{"formula": "a-HfO2 (6.7 OH/nm²)", "case": "inhibitor layer of dichlorodimethylsilane (bound by SiMe2Cl2 + H* → SiC2H6Cl* + HCl), slab cell with a surface area of 1.19 nm²", "xc": "ωB97M-V//r2SCAN+rVV10", "remark": "r2SCAN+rVV10 missed its lab check on layers' densities and losses; one patch of a glass that a learned potential made", "areal density at saturation (limit: no sites left, or further molecules bound more than 1.1 eV less strongly than the first) [molecules per nm²]": 3.3}
{"formula": "disordered RuO2 layer on Ru(0001), with 3.8 OH per nm² (a model of ruthenium's native oxide)", "case": "inhibitor layer of butylphosphonic acid (bound by BuPO3H2 + OH* → PC4H10O3* + H2O), 1.57 nm² cell", "xc": "RPBE//r2SCAN+rVV10", "remark": "r2SCAN+rVV10 missed its lab check on layers' densities and losses; its electronic state is in doubt; one patch of a glass that a learned potential made; sensitive to the site", "areal density at saturation (limit: no sites left, or further molecules bound more than 1.5 eV less strongly than the first) [molecules per nm²]": 3.8}